formula	symmetry	method	result	observed
strontium cadmium silicide Sr4CdSi	#11	r2SCAN	theoretical density 3.72 g cm⁻³; E_compound − E_competing phases 34 meV/atom; atomisation energy per atom 2.47 eV/atom; N(EF) 0.52 per eV per atom	-
Sb2S5	#14	r2SCAN+rVV10	theoretical density 3.83 g cm⁻³; E_compound − E_competing phases 46 meV/atom; atomisation energy per atom 3.18 eV/atom	Sb2S5 (amorphous): density = 4.12 g/cm³
cesium iridium sulfide CsIr5S8	#12	r2SCAN	theoretical density 8.25 g cm⁻³; E_compound − E_competing phases 56 meV/atom; atomisation energy per atom 4.84 eV/atom	-
HfTiNb2O6N2	#2	r2SCAN	theoretical density 6.93 g cm⁻³; atomisation energy per atom 6.94 eV/atom	-
tin arsenide Sn4As	#166	r2SCAN	theoretical density 6.76 g cm⁻³; E_compound − E_competing phases 106 meV/atom; atomisation energy per atom 3.11 eV/atom; N(EF) 0.37 per eV per atom	-
K-In-Sn compound K3InSn	#36	r2SCAN+rVV10	theoretical density 2.79 g cm⁻³; E_compound − E_competing phases -6 meV/atom; atomisation energy per atom 2.02 eV/atom; N(EF) 0.11 per eV per atom	-
iron ruthenium silicide FeRu3Si4	#146	r2SCAN	theoretical density 7.81 g cm⁻³; E_compound − E_competing phases 32 meV/atom; atomisation energy per atom 5.82 eV/atom	-
MgPo	P63/mmc	r2SCAN+rVV10	theoretical density 6.81 g cm⁻³; E_compound − E_competing phases 22 meV/atom; atomisation energy per atom 2.84 eV/atom	MgPo (NiAs type, P63/mmc): density = 6.7 g/cm³ (calculated from lattice parameters)
magnesium chromium niobium oxide Mg2CrNb2O8	#2	r2SCAN+U	theoretical density 4.69 g cm⁻³	-
Ba3Si4C2	#140	r2SCAN+rVV10	theoretical density 3.80 g cm⁻³; E_compound − E_competing phases 129 meV/atom; atomisation energy per atom 4.92 eV/atom	-
ZnInNS	#160	r2SCAN+rVV10	theoretical density 5.46 g cm⁻³; E_compound − E_competing phases 43 meV/atom; atomisation energy per atom 3.57 eV/atom	-
MgSiN2	#92	r2SCAN+rVV10	theoretical density 3.09 g cm⁻³; E_compound − E_competing phases 28 meV/atom; atomisation energy per atom 5.45 eV/atom	MgSiN2 (Pna21): density = 3140 kg/m³, or 3.14 g/cm³ (ceramic, 300 K)
potassium iridium arsenide KIrAs	#129	r2SCAN	theoretical density 5.91 g cm⁻³; E_compound − E_competing phases 13 meV/atom; atomisation energy per atom 4.08 eV/atom; N(EF) 0.51 per eV per atom	-
Ac4OsCI2	#164	r2SCAN	theoretical density 8.46 g cm⁻³; E_compound − E_competing phases 70 meV/atom; atomisation energy per atom 4.77 eV/atom; N(EF) 0.40 per eV per atom	-
CsPrZnSeS2	#62	r2SCAN+rVV10	theoretical density 4.40 g cm⁻³	-
NaPd3HgPb4	P6/mmm	r2SCAN	theoretical density 10.13 g cm⁻³; E_compound − E_competing phases 85 meV/atom; atomisation energy per atom 2.99 eV/atom; N(EF) 0.73 per eV per atom	-
CuIn3Se5	P1	r2SCAN+rVV10	theoretical density 5.55 g cm⁻³; E_compound − E_competing phases 4 meV/atom; atomisation energy per atom 3.45 eV/atom	-
beta-Na2S2	P63/mmc	r2SCAN+rVV10	theoretical density 2.12 g cm⁻³; E_compound − E_competing phases -14 meV/atom; atomisation energy per atom 3.11 eV/atom	density = 2.05 g/cm³ (β, Li2O2 type)
Ag3Hg2AsI4	I-4m2	r2SCAN	theoretical density 6.18 g cm⁻³; E_compound − E_competing phases 34 meV/atom; atomisation energy per atom 1.97 eV/atom	-
Pd19Pt2Au6O30	Cmmm	r2SCAN	theoretical density 8.98 g cm⁻³; E_compound − E_competing phases 37 meV/atom; atomisation energy per atom 3.86 eV/atom; N(EF) 0.13 per eV per atom	-
iron cobalt nickel silicide Fe3Co2NiSi2	#115	r2SCAN	theoretical density 7.53 g cm⁻³; E_compound − E_competing phases 28 meV/atom; atomisation energy per atom 5.03 eV/atom; N(EF) 0.49 per eV per atom	-
sodium manganese germanide NaMn2Ge2	#139	r2SCAN	theoretical density 4.90 g cm⁻³; E_compound − E_competing phases 23 meV/atom; atomisation energy per atom 3.23 eV/atom; N(EF) 0.43 per eV per atom	-
titanium hydride TiH2	#166	vdW-DF3-opt2	theoretical density 3.89 g cm⁻³; N(EF) 0.493 per eV per atom	TiH2 (phase not stated): density = 3.91 g/cm³ (293 K)
TaNbN2	Pm	r2SCAN	theoretical density 10.96 g cm⁻³; E_compound − E_competing phases 6 meV/atom; atomisation energy per atom 7.31 eV/atom; N(EF) 0.09 per eV per atom	-